Computed values

* GeSi9 in I-4, tetragonal: GGA-PBEsol hole mass (harmonic mean over directions) 0.208 m_e
* W4S7Se in Pm, monoclinic, [010] axis strained uniaxially by +1%: GGA-PBE hole mass (harmonic mean over directions) 0.655 m_e